First-principles data

PBEsol ΔSCF on r²SCAN+rVV10 geometries predicts that a surface Mo atom (bonded to O and 10 Mo, and to O of the adsorbate; 1.1 Å below the adsorbate-free surface's top heavy atom) beside intact adsorbed CF3COOH on Mo(110), with half a layer of O in threefold hollows (2×1) (coverage 0.89 per nm²) (remark: its lab check passed, but had no case like this; at best metastable, as a reacted form is lower) has a Mo 3d5/2 binding energy (referenced to the Fermi level, calibrated to one measured line) of 228.19 eV and a ΔBE(Mo 3d5/2) vs. the substrate peak of 0.29 eV.